First-principles data

We ran Stillinger-Weber (force field) on Cd4 S1 Se2 Te2 Zn1 [Cm, #8] and found that its GH is 26.19 GPa, its Hill-averaged Young's modulus is 67.51 GPa, its maximum zone-centre vibrational frequency of the computational cell is 396.5 cm-1, its Zn5SSe2Te2–Cd5SSe2Te2 mixing energy (Cm endmembers as reference) is 20.25 meV per atom, its ν_VRH is 0.289 and its polycrystalline longitudinal elastic wave velocity vl is 3.954 km s⁻¹.